Computed values

Q: What does rev-vdW-DF2//r2SCAN+rVV10 give for the reaction HfCp(NMe2)3 → Hf(C5H5)(NMe2)2* + NMe2* (HfCp(NMe2)3 = (cyclopentadienyl)tris(dimethylamido)hafnium) at a full inhibitor layer of C6H6 (bound by C6H6 → C6H5* + ½ H2; 2.7 per nm²) on clean W(110) (1.48 nm² cell) (remark: not checked against measurements; from a constrained structure, not a true saddle; the inhibitors move aside, over an unknown barrier)?
A: The transition-state energy (relative to the separated reactants) is 2.30 eV, the activation barrier (from the adsorbed state) is 3.08 eV and the shift of the transition-state energy by the inhibitor (inhibited less uninhibited surface, each at its best site) is 4.68 eV.

Q: What does r2SCAN+rVV10 give for the reaction [C4H12NSi]* + Mo(C6H6)2 → [C4H12NSi]Mo(C6H6)* + C6H6 at a full inhibitor layer of bis(dimethylamino)dimethylsilane (bound by SiMe2(NMe2)2 + H* → SiC4H12N* + C2H7N; 1.8 per nm²), less one molecule per cell, on amorphous Al2O3 with 7.2 OH per nm² (1.11 nm² cell) (remark: not checked against measurements; a structure isn't fully relaxed; an unconfirmed saddle; one patch of a glass that a learned potential made; the slab has a lower form)?
A: The transition-state energy (relative to the separated reactants) is 1.97 eV.

Task: estimate the r2SCAN+rVV10 result for the reaction [CHO2]* + HfCp(NMe2)3 → NMe2* + [CHO2]Hf(C5H5)(NMe2)2* (HfCp(NMe2)3 = (cyclopentadienyl)tris(dimethylamido)hafnium) at a full inhibitor layer of HCOOH (bound by HCOOH → CHO2* + ½ H2; 7.6 per nm²), less one molecule per cell, on bare Ru(0001) (1.57 nm² cell) (remark: not checked against measurements).
Answer: transition-state energy (relative to the separated reactants) 1.29 eV, activation barrier (from the adsorbed state) 2.38 eV and reaction energy (from the separated reactants to the adsorbed products) -0.76 eV

Task: estimate the HSE06-D3(BJ)//r2SCAN+rVV10 result for the reaction [C2H3O2]* + HfCp2Cl2 → Cl* + [C2H3O2]Hf(C5H5)2Cl (HfCp2Cl2 = dichlorobis(cyclopentadienyl)hafnium) at a full inhibitor layer of acetic acid (bound by AcOH + NH2* → C2H3O2* + NH3; 4.3 per nm²), less one molecule per cell, on amorphous Si₃N₄ with surface densities of 4.3 NH₂ and 4.3 NH per nm² (1.16 nm² cell) (remark: not checked against measurements; its edge-sharing tetrahedra may be unusually reactive; one patch of a glass that a learned potential made; the slab has a lower form).
Answer: transition-state energy (relative to the separated reactants) 1.51 eV, activation barrier (from the adsorbed state) 2.63 eV, reaction energy (from the separated reactants to the adsorbed products) -0.58 eV and reaction energy (from the separated reactants to the separated products) 0.36 eV

Q: What does r2SCAN+rVV10 give for the reaction O-H* + HfCp2Cl2 → O-Hf(C5H5)2Cl* + HCl (HfCp2Cl2 = dichlorobis(cyclopentadienyl)hafnium) at a full inhibitor layer of (dimethylamino)trimethylsilane (bound by SiMe3(NMe2) + H* → SiC3H9* + C2H7N; 2.8 per nm²), less one molecule per cell, on a-SiO₂ with a surface OH coverage of 4.1 per nm² (1.45 nm² cell) (remark: not checked against measurements; one patch of a glass that a learned potential made; the slab has a lower form)?
A: The transition-state energy (relative to the separated reactants) is 0.69 eV, the activation barrier (from the adsorbed state) is 1.53 eV, the shift of the transition-state energy by the inhibitor (inhibited less uninhibited surface, each at its best site) is 1.13 eV, the reaction energy (from the separated reactants to the adsorbed products) is 0.63 eV and the reaction energy (from the separated reactants to the separated products) is 1.01 eV.

Q: What does optB88-vdW//r2SCAN+rVV10 give for the reaction [C2H5O]* + RuCp2 → C5H5* + [C2H5O]Ru(C5H5) (RuCp2 = bis(cyclopentadienyl)ruthenium) at a full inhibitor layer of ethanol (bound by EtOH → C2H5O* + ½ H2; 6.7 per nm²), less one molecule per cell, on bare TiN(100) (1.78 nm² cell) (remark: not checked against measurements; a lower path may exist; from a constrained structure, not a true saddle)?
A: The transition-state energy (relative to the separated reactants) is 3.86 eV.

Q: What does optB88-vdW//r2SCAN+rVV10 give for the reaction Hf(NEtMe)4 → C12H31HfN4* + H* (by C-H scission; Hf(NEtMe)4 = tetrakis(ethylmethylamido)hafnium) at a full inhibitor layer of acetic acid (bound by AcOH → C2H3O2* + ½ H2; 6.7 per nm²) on bare Cu(111) (1.48 nm² cell) (remark: not checked against measurements; the inhibitors move aside, over an unknown barrier)?
A: The transition-state energy (relative to the separated reactants) is 1.80 eV, the activation barrier (from the adsorbed state) is 2.61 eV and the shift of the transition-state energy by the inhibitor (inhibited less uninhibited surface, each at its best site) is 2.73 eV.

Q: What does rev-vdW-DF2//r2SCAN+rVV10 give for the reaction [C5H7O2]* + Ru(EtCp)2 → EtCp* + [C5H7O2]Ru(EtCp)* (Ru(EtCp)2 = bis(ethylcyclopentadienyl)ruthenium) at a full inhibitor layer of acetylacetone (enol) (bound by Hacac + OH* → C5H7O2* + H2O; 3.3 per nm²) on a-HfO₂ with a surface OH coverage of 6.7 per nm² (1.19 nm² cell) (remark: not checked against measurements; from a constrained structure, not a true saddle; one patch of a glass that a learned potential made)?
A: The transition-state energy (relative to the separated reactants) is 3.82 eV.